According to optB86b-vdW on r2SCAN geometries, vacancy-mediated tantalum diffusion in AlOs (space group Pm-3m, cubic) (substituting for Al, as a complex with a vacant Al site) (remark: the same calculation in r2SCAN missed its lab check) has an activation energy of diffusion at a fixed vacancy concentration of 4.74 eV.
At the PBEsol on r2SCAN geometries level, vacancy-mediated lanthanum diffusion in TiC (titanium carbide) (space group Fm-3m, cubic) (substituting for Ti, as a complex with a vacant Ti site) (remark: the same calculation in r2SCAN missed its lab check; a lower path may be missing) shows an activation energy of diffusion at a fixed vacancy concentration of 1.93 eV.